Simulation summary

Compound	Space group	Method	Density [g/cm³]	Energy above competing phases [meV/atom]	Cohesive energy [eV/atom]	States at Fermi level [per eV per atom]
GdTiAs	I4/mmm, no. 139	DFT (r2SCAN)	7.50	70	4.95	0.73
tantalum arsenide	I4$_1$md, no. 109	r²SCAN+rVV10	12.35	-65	6.32	0.04